{"formula": "h-BN", "sg": "P63/mmc", "case": "Al on B's site next to B on N's site, at the measured lattice, charge +3, spin 1/2, about Cs symmetry, nucleus: B with 2 N at 1.40 to 1.43 Å, 3.01 Å from the atom with the most spin, mean of 2 alike", "xc": "HSE", "remark": "in a test radical the isotropic part was over 25% off the all-electron value", "principal ¹¹B hyperfine value (smallest in size) [MHz]": 0.15, "principal ¹¹B hyperfine value (middle in size) [MHz]": -5.48, "principal ¹¹B hyperfine value (largest in size) [MHz]": -8.09, "core-polarization part of the isotropic ¹¹B hyperfine coupling [MHz]": -0.75}
{"formula": "MgO", "sg": "Fm-3m", "case": "B on Mg's site next to F on O's site, charge +1, spin 1/2, about Cs symmetry, nucleus: B with 3 O at 1.51 to 1.53 Å and 3 Mg at 2.53 to 2.54 Å, part of the defect and with the most spin", "xc": "HSE", "remark": "in a test radical the isotropic part was over 25% off the all-electron value", "principal ¹¹B hyperfine value (smallest in size) [MHz]": 559, "principal ¹¹B hyperfine value (middle in size) [MHz]": 560, "principal ¹¹B hyperfine value (largest in size) [MHz]": 671, "core-polarization part of the isotropic ¹¹B hyperfine coupling [MHz]": -35.1}
{"formula": "alpha-quartz silicon(IV) oxide", "case": "Na at an interstitial site adjacent to a substitutional B impurity at the Si site (Na_i–B_Si), charge +1, spin 1/2, about C1 symmetry, nucleus: B with 3 O at 1.35 to 1.39 Å, part of the defect, 2.57 Å from the atom with the most spin", "xc": "HSE", "remark": "not fully relaxed; in a test radical the isotropic part was over 25% off the all-electron value", "principal ¹¹B hyperfine value (smallest in size) [MHz]": -1.25, "principal ¹¹B hyperfine value (middle in size) [MHz]": -1.75, "principal ¹¹B hyperfine value (largest in size) [MHz]": 1.90, "core-polarization part of the isotropic ¹¹B hyperfine coupling [MHz]": 0.10}